Simulation summary

crystal; symmetry; method; net spin moment [μB per atom]
silver mercury oxide (Ag2HgO2); C2/m; r2SCAN+rVV10; 0.00